Simulation summary

A Zn atom (bonded to 3 O; to 4 O without the defect; 1.57 Å from the defect) at an O vacancy (charge 0; the missing O was bonded to 1 Ga and 2 Zn; nearest metals Zn at 1.4 Å, Zn at 1.6 Å, Ga at 1.6 Å, Zn at 3.5 Å and Ga at 3.6 Å) in amorphous InGaZnO4 of low density (5.24 g/cm³) was studied in r²SCAN (remark: such values missed their lab check; a learned potential made the glass), where its quadrupole coupling C_Q of ⁶⁷Zn equals -10.5 MHz and its field-gradient asymmetry η equals 0.21.
Within HSE06 on r2SCAN geometries, a Zn atom (bonded to 4 O at 1.91 to 2.02 Å) (the 3rd highest in coupling of 3 such) in amorphous Ga-Zn oxide (Ga:Zn = 1:5) (defect-free, quenched sample 1) (remark: such values missed their lab check; a learned potential made the glass) is found to have a quadrupole coupling C_Q of ⁶⁷Zn of -20.7 MHz.
A Zn atom (with a share of the trapped electrons; neighbours O at 1.92, 1.96 and 1.98 Å; nearest metal Ga at 2.41 Å; 2.19 Å from the defect) at interstitial H (charge -1; as a hydroxyl; nearest metals Zn at 2.2 Å, Zn at 2.4 Å, Zn at 2.4 Å, Ga at 2.6 Å and In at 2.9 Å) in non-crystalline In–Ga–Zn oxide with [In]:[Ga]:[Zn] = 1:1:4 was studied in r²SCAN (remark: such values missed their lab check; a learned potential made the glass; it may ionize in a larger cell; metals trap two of the electrons, and in HSE06 such forms are almost never as stable as charge +1), where its quadrupole coupling C_Q of ⁶⁷Zn equals 14.0 MHz and its field-gradient asymmetry η equals 0.52.
A Zn atom (bonded to 4 O; 3.93 Å from the defect) at an O vacancy (charge 0; the missing O was bonded to 1 In and 3 Zn; nearest metals Zn at 1.8 Å, Zn at 1.8 Å, Zn at 1.8 Å, In at 2.2 Å and Zn at 3.1 Å) in amorphous In-Zn oxide (In:Zn = 1:3) was studied in LAK on r2SCAN geometries (remark: such values missed their lab check; a learned potential made the glass; includes a lasting rearrangement of the glass), where its quadrupole coupling C_Q of ⁶⁷Zn equals 20.2 MHz.
A Zn atom (bonded to 5 O; to 4 O without the defect; 2.76 Å from the defect) at interstitial H (charge -1; as a hydroxyl; nearest metals Zn at 2.4 Å, Zn at 2.5 Å, Ga at 2.5 Å, Zn at 2.8 Å and In at 3.1 Å) in non-crystalline In–Ga–Zn oxide with [In]:[Ga]:[Zn] = 1:3:2 was studied in r²SCAN (remark: such values missed their lab check; a learned potential made the glass; metals trap two of the electrons, and in HSE06 such forms are almost never as stable as charge +1; includes a lasting rearrangement of the glass; the sign means little, as η is near 1), where its quadrupole coupling C_Q of ⁶⁷Zn equals 20.1 MHz and its field-gradient asymmetry η equals 0.92.
Within HSE06 on r2SCAN geometries, a Zn atom (bonded to 4 O; 3.67 Å from the defect) at interstitial H (charge -1; as a hydroxyl; nearest metals In at 2.6 Å, In at 2.7 Å, In at 3.0 Å, In at 3.0 Å and In at 3.1 Å) in non-crystalline In–Ga–Zn oxide with [In]:[Ga]:[Zn] = 3:1:2 (remark: such values missed their lab check; a learned potential made the glass; the structure isn't a minimum in HSE06; it may ionize in a larger cell; metals trap two of the electrons, and in HSE06 such forms are almost never as stable as charge +1; includes a lasting rearrangement of the glass) is found to have a quadrupole coupling C_Q of ⁶⁷Zn of 32.7 MHz.
A Zn atom (bonded to 4 O at 1.93 to 2.09 Å) in amorphous In-Zn oxide (In:Zn = 2:1) (defect-free, quenched sample 1) was studied in r²SCAN (remark: such values missed their lab check; a learned potential made the glass), where its quadrupole coupling C_Q of ⁶⁷Zn equals -21.4 MHz and its field-gradient asymmetry η equals 0.56.
Within LAK on r2SCAN geometries, a Zn atom (bonded to 5 O; 3.53 Å from the defect) at an O vacancy (charge 0; the missing O was bonded to 3 In; nearest metals In at 1.9 Å, In at 2.5 Å, In at 2.5 Å, In at 3.1 Å and In at 3.3 Å) in a-InZnO (In:Zn = 5:1) (remark: such values missed their lab check; a learned potential made the glass; it may ionize in a larger cell) is found to have a quadrupole coupling C_Q of ⁶⁷Zn of 32.8 MHz.
Within LAK on r2SCAN geometries, a Zn atom (bonded to 5 O; to 4 O without the defect; 3.27 Å from the defect) at interstitial H (charge -1; as a hydroxyl; nearest metals Zn at 2.4 Å, Zn at 2.5 Å, In at 2.5 Å, Zn at 2.5 Å and In at 2.9 Å) in non-crystalline In–Ga–Zn oxide with [In]:[Ga]:[Zn] = 5:1:6 (remark: such values missed their lab check; a learned potential made the glass; metals trap two of the electrons, and in HSE06 such forms are almost never as stable as charge +1; includes a lasting rearrangement of the glass) is found to have a quadrupole coupling C_Q of ⁶⁷Zn of -18.6 MHz.
Within r²SCAN, a Zn atom (bonded to 4 O; 3.32 Å from the defect) at an O vacancy holding two H (charge 0; as two H on metals; the missing O was bonded to 3 In and 1 Ga; nearest metals Ga at 1.9 Å, In at 2.3 Å, In at 2.3 Å, In at 2.4 Å and In at 3.5 Å) in non-crystalline In–Ga–Zn oxide with [In]:[Ga]:[Zn] = 5:1:3 (remark: such values missed their lab check; a learned potential made the glass) is found to have a quadrupole coupling C_Q of ⁶⁷Zn of 30.1 MHz and a field-gradient asymmetry η of 0.83.
A Zn atom (with a share of the trapped electrons; neighbours O at 1.94, 2.02 and 2.02 Å; nearest metal In at 2.66 Å; 1.62 Å from the defect) at an O vacancy (charge 0; the missing O was bonded to 1 In, 1 Ga and 2 Zn; nearest metals Zn at 1.6 Å, In at 1.9 Å, Zn at 2.3 Å, Ga at 2.5 Å and Zn at 3.2 Å) in amorphous In-Ga-Zn oxide (In:Ga:Zn = 1:1:2) was studied in LAK on r2SCAN geometries (remark: such values missed their lab check; a learned potential made the glass; it may ionize in a larger cell; includes a lasting rearrangement of the glass; the sign means little, as η is near 1), where its quadrupole coupling C_Q of ⁶⁷Zn equals -14.8 MHz and its field-gradient asymmetry η equals 0.96.
A Zn atom (bonded to 4 O at 1.97 to 2.11 Å) in non-crystalline In–Ga–Zn oxide with [In]:[Ga]:[Zn] = 1:3:6 (defect-free, quenched sample 4) was studied in r2SCAN with semicore states (remark: such values missed their lab check; a learned potential made the glass), where its quadrupole coupling C_Q of ⁶⁷Zn equals 45.0 MHz.
Within r²SCAN, a Zn atom (bonded to 4 O; 3.13 Å from the defect) at an O vacancy (charge +2; the missing O was bonded to 2 In and 1 Zn; nearest metals In at 2.1 Å, Zn at 2.2 Å, In at 2.3 Å, Zn at 2.9 Å and In at 2.9 Å) in amorphous In-Zn oxide (In:Zn = 1:1) (remark: such values missed their lab check; a learned potential made the glass) is found to have a quadrupole coupling C_Q of ⁶⁷Zn of 18.0 MHz and a field-gradient asymmetry η of 0.71.
A Zn atom (bonded to 4 O; 3.27 Å from the defect) at an O vacancy holding two H (charge +2; as one H on metal and a hydroxyl; the missing O was bonded to 1 Ga and 3 Zn; nearest metals Ga at 1.9 Å, Zn at 1.9 Å, Zn at 2.1 Å, Zn at 2.8 Å and Zn at 3.3 Å) in a-GaZnO (Ga:Zn = 1:2) was studied in r²SCAN (remark: such values missed their lab check; a learned potential made the glass), where its quadrupole coupling C_Q of ⁶⁷Zn equals -24.0 MHz and its field-gradient asymmetry η equals 0.61.
Within LAK on r2SCAN geometries, a Zn atom (bonded to 4 O; 2.66 Å from the defect) at an O vacancy holding one H (charge -1; as H on metal; the missing O was bonded to 2 In and 1 Ga; nearest metals Ga at 1.7 Å, In at 2.1 Å, Zn at 2.7 Å, In at 3.4 Å and Zn at 3.5 Å) in amorphous In-Ga-Zn oxide (In:Ga:Zn = 4:2:3) (remark: such values missed their lab check; a learned potential made the glass; it may ionize in a larger cell; metals trap two of the electrons, and in HSE06 such forms are almost never as stable as charge +1; includes a lasting rearrangement of the glass) is found to have a quadrupole coupling C_Q of ⁶⁷Zn of 24.0 MHz.
Within LAK on r2SCAN geometries, a Zn atom (bonded to 5 O at 1.91 to 2.25 Å) in amorphous In-Ga-Zn oxide (In:Ga:Zn = 3:1:1) (defect-free, quenched sample 4) (remark: such values missed their lab check; a learned potential made the glass; the sign means little, as η is near 1) is found to have a quadrupole coupling C_Q of ⁶⁷Zn of 18.2 MHz.